Computed values

crystal	space group	case	observed	method	remark	result
InAl₂P₃	P3m1	-	-	HSE	-	calculated largest E_g near the Fermi energy 1.962 eV; calculated E_LUMO − E_HOMO 1.962 eV
ordered Sc₀.₂₅Al₀.₇₅N	Cm	Ca_{Sc} defect (site 2 of 2), sublattice concentration 1/4	-	GGA-PBE	-	calculated largest E_g near the Fermi energy 2.501 eV; calculated E_LUMO − E_HOMO 0.236 eV
In₆PAs₅	P1	V_{As}⁰ defect (site 2 of 5), supercell of 24 atoms	-	HSE	-	calculated largest E_g near the Fermi energy 0.339 eV; calculated E_LUMO − E_HOMO 0.000 eV
Hg₃STe₂	P3m1	-	-	r²SCAN0	-	calculated largest E_g near the Fermi energy 0.649 eV; calculated E_LUMO − E_HOMO 0.649 eV
H₆AlO₄Cl	C2/c	S_{Cl} defect, sublattice concentration 1/4	-	HSE06@PBE	-	calculated largest E_g near the Fermi energy 3.581 eV; calculated E_LUMO − E_HOMO 2.111 eV; total spin magnetic moment of the cell 1 Bohr magnetons; largest atomic spin magnetic moment 0.454 Bohr magnetons
YSc₂In₂N₅	C2/m	Sc_{In}⁰ defect, supercell of 30 atoms	-	GGA-PBEsol	-	calculated largest E_g near the Fermi energy 1.294 eV; calculated E_LUMO − E_HOMO 1.294 eV
GaAl₂BN₄	Pm	V_{B}⁰ defect, supercell of 32 atoms	-	rev-vdW-DF2	-	calculated largest E_g near the Fermi energy 2.603 eV; calculated E_LUMO − E_HOMO 0.016 eV
Ag3NbSe4	P-43m	Sb substituting for Se, 1 in 16	-	r²SCAN	-	calculated largest E_g near the Fermi energy 1.303 eV; calculated E_LUMO − E_HOMO 0.000 eV
ordered Sn₀.₄Si₀.₆	C2/m	-	-	MS2	-	calculated largest E_g near the Fermi energy 0.585 eV; calculated E_LUMO − E_HOMO 0.585 eV
ordered Mg₀.₅Cd₀.₅S	P3m1	-	-	vdW-DF2	-	calculated largest E_g near the Fermi energy 2.018 eV; calculated E_LUMO − E_HOMO 2.018 eV
CaFCl	Pmmn	Se_{Cl} defect, biaxial ε_∥ = +1.2% on (100), 12.5% Se	-	HSE06@PBE	-	calculated largest E_g near the Fermi energy 4.116 eV; calculated E_LUMO − E_HOMO 1.653 eV; total spin magnetic moment of the cell 1 Bohr magnetons; largest atomic spin magnetic moment 0.346 Bohr magnetons
ordered GaSe₀.₇₅S₀.₂₅	P3m1	Hᵢ⁰ defect, biaxial ε_∥ = +2% on (0001), 32 atoms/cell	-	PBE+D3(BJ)	doubtful	calculated largest E_g near the Fermi energy 0.231 eV
SnSi₅C₆	Cm	-	-	HSE06@PBE	-	calculated largest E_g near the Fermi energy 1.766 eV; calculated E_LUMO − E_HOMO 1.766 eV
ordered W₀.₂₅Mo₀.₇₅S₂	P6̄m2	Br_{S} defect (site 4 of 4), sublattice concentration 1/24	-	PBEsol0	doubtful	calculated largest E_g near the Fermi energy 0.878 eV; total spin magnetic moment of the cell 0.500 Bohr magnetons; largest atomic spin magnetic moment 0.068 Bohr magnetons
WMoSe2Te2	P3m1	neutral Se vacancy (next to 3 Mo), 24-atom cell	-	PBE0@PBE	-	calculated largest E_g near the Fermi energy 1.104 eV; calculated E_LUMO − E_HOMO 1.104 eV
α-PbO2-type germanium oxide	-	-	GeO2 (rutile, P42/mnm): band gap 4.6 eV	r²SCAN+rVV10	-	calculated largest E_g near the Fermi energy 2.702 eV; calculated E_LUMO − E_HOMO 2.702 eV